With DFT-HSE06, we obtain for the C20H32CdN4O6S2(101) surface (P-1) (outermost layer O (out of OH2S), subsurface H, H (out of CH3), CH2 (out of CH3), H2S (out of OH2S) and N, from the bulk band edges) an ionization energy of 6.86 eV.